Calculated properties

Crystal & Case & Method & Remark & Result \\
\hline
surface-hydroxylated m-HfO2(-111) (2.3 OH_t and 2.3 OH_br per nm²) & surface O atom (bonded to H and Hf, and to Al of the adsorbate; 0.1 Å above the adsorbate-free surface's top heavy atom) beside the adsorbed product of the step O-H* + AlMe3 → O-AlMe2* + CH4, adsorbate coverage of 0.76 per nm² & PBEsol ΔSCF on r²SCAN+rVV10 geometries & its lab check passed, but had no case like this; the product may have lower forms & core-level O 1s binding energy (from the vacuum level of the adsorbate-free surface, calibrated to one measured line) 537.24 eV; core-level O 1s binding-energy shift (relative to the substrate's own line) 1.89 eV \\
SiO2(101) (α-cristobalite, single SiOH: 4.9 nm⁻²) & O atom (in CHMnO2; bonded to C; accepting an H bond from O) of the adsorbed product of the step O-Mn(EtCp)* + HCOOH → O-Mn(O2CH)* + EtCpH (earlier: Mn(EtCp)2 binds at O-H and loses EtCp as EtCpH), adsorbate coverage of 0.61 per nm² & r²SCAN ΔSCF on r²SCAN+rVV10 geometries & its lab check passed, but had no case like this; the product may have lower forms & core-level O 1s binding energy (from the vacuum level of the adsorbate-free surface, calibrated to one measured line) 537.75 eV; core-level O 1s binding-energy shift (relative to the substrate's own line) -0.22 eV; initial-state part of the O 1s shift (relative to the substrate's own line) -0.33 eV; final-state (screening) part of the O 1s shift (relative to the substrate's own line) 0.11 eV \\
bare α-Al2O3 (0001) substrate & O atom (bonded to C, and to Al of the surface) of intact adsorbed HCHO, adsorbate coverage of 0.73 per nm² & r²SCAN ΔSCF on r²SCAN+rVV10 geometries & - & core-level O 1s binding energy (from the vacuum level of the adsorbate-free surface, calibrated to one measured line) 536.17 eV; core-level O 1s binding-energy shift (relative to the substrate's own line) 0.83 eV; initial-state part of the O 1s shift (relative to the substrate's own line) -0.03 eV; final-state (screening) part of the O 1s shift (relative to the substrate's own line) 0.86 eV \\
hydroxylated wurtzite ZnO(0001), with 5.6 bridging OH per nm² & surface O atom (bonded to H and 2 Zn; donating an H bond to O; 0.1 Å above the adsorbate-free surface's top heavy atom) beside the adsorbed product of the step O-H* + Ga(NMe2)3 → O-Ga(NMe2)2* + HNMe2, coverage 0.92 per nm² & HSE06 ΔSCF on r²SCAN+rVV10 geometries & its lab check passed, but had no case like this; the slab has an unscreened polarization field; the slab's own field lowers the top's lines by roughly 0.2 eV against the substrate's; the product may have lower forms; less sure, as electrons probably drifted into a level that the hole pulls down & core-level O 1s binding energy (from the vacuum level of the adsorbate-free surface, calibrated to one measured line) 533.42 eV; core-level O 1s binding-energy shift (relative to the substrate's own line) 0.31 eV \\